Computed values

At the r²SCAN level, NaCl-type rhodium monohydride shows a volumetric mass density of 10.63 g/cm^3, an energy relative to competing phases of 68 meV atom⁻¹, an atomisation energy per atom of 3.84 eV atom⁻¹ and a DOS at EF of 0.50 per eV per atom.